First-principles data

[DFT-HSE06] MgTlBi [F-43m]: average electron effective mass = 0.17 m_0
[r2SCAN+D3(BJ)] Ra2ZrTiO6 [#225] (remark: doubtful): average electron effective mass = 0.71 m_0